Task: estimate the r²SCAN+U shifted to the HSE06 gap result for Mg₂ScWO₆ (P1).
Answer: n at 589 nm along the indicatrix axis 60° from the crystallographic c axis 2.08, refractive index n at 35° from [010] (λ = 589 nm) 2.12 and index of refraction at 20° to the a-axis for a wavelength of 589 nm 2.18

Q: What does r²SCAN+rVV10 shifted to the HSE06 gap give for K₄Au₆S₅ (P6̄2c)?
A: The ordinary refractive index at 589 nm is 2.46 and the c-axis refractive index at 589 nm is 2.62.

Q: What does r²SCAN shifted to the HSE06 gap give for HoNbO4 (C2/c)?
A: The refractive index along the b axis at 589 nm is 2.09, the refractive index (589 nm, nearly ⊥ bc plane) is 2.13 and the n at 589 nm along the indicatrix axis 8° from the crystallographic c axis is 2.21.

Q: What does r²SCAN+rVV10 shifted to the HSE06 gap give for ordered InAs₀.₅P₀.₅ (P4̄m2)?
A: The ordinary refractive index at 589 nm is 3.60 and the c-axis refractive index at 589 nm is 3.59.

Q: What does r²SCAN+rVV10 shifted to the HSE06 gap give for TlHfS₂Cl (P2₁/m)?
A: The n(589 nm) nearly ⊥ ab is 2.55, the index of refraction at 6° to the a-axis for a wavelength of 589 nm is 2.75 and the refractive index along the b axis at 589 nm is 2.91.

Q: What does r²SCAN+rVV10 shifted to the HSE06 gap give for C40H32N2O2 (C2)?
A: The index of refraction at 39° to the a-axis for a wavelength of 589 nm is 1.80, the refractive index along the b axis at 589 nm is 2.02 and the n at 589 nm along the indicatrix axis 48° from the crystallographic c axis is 2.06.

Task: estimate the r²SCAN+rVV10 shifted to the HSE06 gap result for Rb₄NaCuO₂Se (P4/mmm).
Answer: ordinary refractive index at 589 nm 1.85 and c-axis refractive index at 589 nm 1.88

Q: What does r²SCAN+rVV10 shifted to the HSE06 gap give for Cs₃NdAc₂Te₆ (C2/m)?
A: The refractive index along c* at a wavelength of 589 nm is 2.48, the refractive index along the b axis at 589 nm is 2.65 and the real part of the refractive index for E ∥ a at 589 nm is 2.65.

Q: What does r²SCAN+rVV10 shifted to the HSE06 gap give for C₇H₂NBr₃ (P2₁/m)?
A: The n at 589 nm along the indicatrix axis 39° from the crystallographic c axis is 1.59, the refractive index along the b axis at 589 nm is 2.04 and the index of refraction at 44° to the a-axis for a wavelength of 589 nm is 2.25.

Task: estimate the r²SCAN shifted to the HSE06 gap result for Cs₂CeCu₃F₁₂ (R3̄m).
Answer: ordinary refractive index at 589 nm 1.61 and c-axis refractive index at 589 nm 1.59

Q: What does r²SCAN+rVV10 shifted to the HSE06 gap give for LaAs2 (P21/c)?
A: The index of refraction at 31° to the a-axis for a wavelength of 589 nm is 4.11, the n at 589 nm along the indicatrix axis 47° from the crystallographic c axis is 4.44 and the refractive index along the b axis at 589 nm is 4.70.

Q: What does r²SCAN shifted to the HSE06 gap give for BaSr₂WN₄ (Pbca)?
A: The real part of the refractive index for E ∥ a at 589 nm is 2.33, the refractive index along the b axis at 589 nm is 2.38 and the c-axis refractive index at 589 nm is 2.39.

Q: What does r²SCAN+rVV10 shifted to the HSE06 gap give for C18H10Cl2N2 (P21/c)?
A: The n at 589 nm along the indicatrix axis 19° from the crystallographic c axis is 1.70, the refractive index along the b axis at 589 nm is 2.08 and the index of refraction at 29° to the a-axis for a wavelength of 589 nm is 2.68.

Q: What does r²SCAN+rVV10 shifted to the HSE06 gap give for C₄H₇InO₅ (Cmcm)?
A: The real part of the refractive index for E ∥ a at 589 nm is 1.54, the refractive index along the b axis at 589 nm is 1.54 and the c-axis refractive index at 589 nm is 1.66.

Task: estimate the r²SCAN+U shifted to the HSE06 gap result for LiCaUBr6 (P-31c).
Answer: ordinary refractive index at 589 nm 1.91 and c-axis refractive index at 589 nm 1.89

Task: estimate the r²SCAN+rVV10 shifted to the HSE06 gap result for RbPbPaS₄ (Imma).
Answer: real part of the refractive index for E ∥ a at 589 nm 2.63, refractive index along the b axis at 589 nm 2.59 and c-axis refractive index at 589 nm 2.65

Q: What does r²SCAN+rVV10 shifted to the HSE06 gap give for C₁₆H₁₂N₂O₆Zn (P1̄)?
A: The refractive index n at 29° from [010] (λ = 589 nm) is 1.63, the index of refraction at 38° to the a-axis for a wavelength of 589 nm is 1.88 and the n at 589 nm along the indicatrix axis 38° from the crystallographic c axis is 2.06.

Q: What does r²SCAN+rVV10 shifted to the HSE06 gap give for PtSn₃S₈ (R3̄m)?
A: The ordinary refractive index at 589 nm is 3.12 and the c-axis refractive index at 589 nm is 2.77.

Task: estimate the r²SCAN+rVV10 shifted to the HSE06 gap result for GeAs₂Se₄ (R3̄m).
Answer: ordinary refractive index at 589 nm 5.26 and c-axis refractive index at 589 nm 7.94

Task: estimate the r²SCAN+rVV10 shifted to the HSE06 gap result for Zn₂PaBr₈ (C2/m).
Answer: refractive index along the b axis at 589 nm 1.73, index of refraction at 28° to the a-axis for a wavelength of 589 nm 1.77 and n at 589 nm along the indicatrix axis 44° from the crystallographic c axis 1.80

Q: What does r²SCAN shifted to the HSE06 gap give for NH₄CsBr₂ (I4₁/amd)?
A: The ordinary refractive index at 589 nm is 1.63 and the c-axis refractive index at 589 nm is 1.62.

Q: What does r²SCAN+U shifted to the HSE06 gap give for CaFeTeO₆ (P312)?
A: The ordinary refractive index at 589 nm is 2.11 and the c-axis refractive index at 589 nm is 2.00.

Q: What does r²SCAN shifted to the HSE06 gap give for Na₄Sn₃S₈ (C2/c)?
A: The refractive index along the b axis at 589 nm is 2.35, the n at 589 nm along the indicatrix axis 34° from the crystallographic c axis is 2.35 and the index of refraction at 39° to the a-axis for a wavelength of 589 nm is 2.41.

Task: estimate the r²SCAN+U shifted to the HSE06 gap result for Ca2MnAl2Si3O13 (P21/m).
Answer: refractive index along the b axis at 589 nm 1.83, n at 589 nm along the indicatrix axis 7° from the crystallographic c axis 1.85 and refractive index (589 nm, nearly ⊥ bc plane) 1.90

Task: estimate the r²SCAN shifted to the HSE06 gap+SOC result for BiGaCl4 (C2/c).
Answer: n at 589 nm along the indicatrix axis 17° from the crystallographic c axis 2.16, index of refraction at 10° to the a-axis for a wavelength of 589 nm 2.28 and refractive index along the b axis at 589 nm 2.38

Q: What does r²SCAN+rVV10 shifted to the HSE06 gap give for indium monosulfide (InS) (P6₃/mmc)?
A: The ordinary refractive index at 589 nm is 2.72 and the c-axis refractive index at 589 nm is 2.93.

Task: estimate the r²SCAN shifted to the HSE06 gap result for CaAg5F8 (I-4).
Answer: ordinary refractive index at 589 nm 1.74 and c-axis refractive index at 589 nm 1.59

Q: What does r²SCAN+U shifted to the HSE06 gap give for Na₄Fe₂O₅ (P2₁/c)?
A: The index of refraction at 29° to the a-axis for a wavelength of 589 nm is 1.80, the n at 589 nm along the indicatrix axis 57° from the crystallographic c axis is 1.86 and the refractive index along the b axis at 589 nm is 1.87.

Task: estimate the r²SCAN+U+rVV10 shifted to the HSE06 gap result for CuFeI₂Br₂ (P1).
Answer: refractive index n at 31° from [010] (λ = 589 nm) 3.07, index of refraction at 26° to the a-axis for a wavelength of 589 nm 3.16 and n at 589 nm along the indicatrix axis 51° from the crystallographic c axis 4.00

Task: estimate the r²SCAN shifted to the HSE06 gap result for Rb2OsF8 (Imm2).
Answer: real part of the refractive index for E ∥ a at 589 nm 1.59, refractive index along the b axis at 589 nm 1.59 and c-axis refractive index at 589 nm 1.55

Q: What does r²SCAN+U+rVV10 shifted to the HSE06 gap give for Rb₂Cu₂MnCl₆ (C2/m)?
A: The n at 589 nm along the indicatrix axis 15° from the crystallographic c axis is 1.80, the refractive index along the b axis at 589 nm is 1.83 and the index of refraction at 16° to the a-axis for a wavelength of 589 nm is 1.84.

Q: What does r²SCAN shifted to the HSE06 gap give for wurtzite Ge₀.₅Si₀.₅ (P6₃mc)?
A: The ordinary refractive index at 589 nm is 3.93 and the c-axis refractive index at 589 nm is 4.15.